Crystal & Space group & Functional & Result \\
\hline
tetragonal La2YAs2 & P4/mbm & r2SCAN+rVV10 & electrons per atom (filled shells, La 5d) 2.2; electrons per atom (filled shells, La 4f) 0.2; band centre from the Fermi level (filled shells, La 4f) -2.08 eV; electrons per atom (filled shells, Y 4d) 1.8; band centre from the Fermi level (filled shells, Y 4d) -1.97 eV; electrons per atom (filled shells, As 4s) 1.5 \\
cubic quadruple perovskite CaMn7O12 & - & r2SCAN+U & calculated whole band gap of the insulating spin 3.78 eV \\